Calculated properties

When the point defect O(i)^0 in HfNiZn11 (P-1, triclinic) (simulation box of 26 atoms) is calculated with DFT (r2SCAN), the density of states within about 0.4 eV of the Fermi level is 0.283 states/eV per atom.
When the point defect Pt(Fe)^0 in Fe4Pt3Pd (P4/mmm, tetragonal) (simulation box of 32 atoms) is calculated with DFT (PBEsol), the density of states within about 0.4 eV of the Fermi level is 0.789 states/eV per atom, the spin polarisation near the Fermi level is -34.31 %, the net spin moment of the cell is 49.58 μB and the largest spin moment on one atom is 2.972 μB.
We ran DFT (r2SCAN) on TaMnNi14 (P4/mmm) and found that its density of states within about 0.4 eV of the Fermi level is 0.985 states/eV per atom, its spin polarisation near the Fermi level is -57.32 % and its largest spin moment on one atom is 3.638 μB.
We ran BEEF-vdW on the point defect Pb(Pd) (site 3 of 3) in HfPd3Te7Se (P3m1, trigonal) (on 1 of 9 sublattice sites) and found that its density of states within about 0.4 eV of the Fermi level is 0.430 states/eV per atom.
When Ba2MgAg7 (P-4m2, tetragonal) is calculated with DFT (r2SCAN), the density of states within about 0.4 eV of the Fermi level is 0.374 states/eV per atom.
When CaLa2CBi (P4/mmm, tetragonal) is calculated with hybrid DFT (HSE06), the density of states within about 0.4 eV of the Fermi level is 0.390 states/eV per atom, the shear modulus (Hill average) is 43.52 GPa, the Young's modulus (Hill average) is 105.4 GPa, the elastic constant C11 is 136.1 GPa, the elastic constant C12 is 22.29 GPa and the elastic constant C13 is 30.02 GPa.
When the point defect Re(Rh) in B2 rhodium aluminide (on 1 of 16 sublattice sites) is calculated with DFT (PBEsol), the density of states within about 0.4 eV of the Fermi level is 0.230 states/eV per atom.
We ran DFT (r2SCAN) on Cd substituting for Hg in Cu2HgSnS2Te2 (Fmm2) (1 in 4) and found that its density of states within about 0.4 eV of the Fermi level is 0.145 states/eV per atom.